Mg3 Mn5 O12 in P1, #1
functional: PBE
atomic volume: 9.9 Å³/atom

Sc3 Si3 Ti2 in P63/mcm, #193
functional: PBE
atomic volume: 17.7 Å³/atom

Mg7 S11 Zr2 in Immm, #71
functional: PBEsol
atomic volume: 19.4 Å³/atom

As2 Mg4 Mn2 Te3 in I-4m2, #119
functional: r2SCAN
atomic volume: 28.1 Å³/atom

Co1 Nb4 Si1 in P4/mcc, #124
functional: r2SCAN
atomic volume: 15.9 Å³/atom

B4 Cd5 Ti1 V2 in P-6m2, #187
functional: r2SCAN
atomic volume: 13.8 Å³/atom

Hf4 Mg1 S5 in P63/mmc, #194
functional: r2SCAN
atomic volume: 17.1 Å³/atom

PaPtSn in F-43m
functional: r2SCAN
atomic volume: 24.8 Å³/atom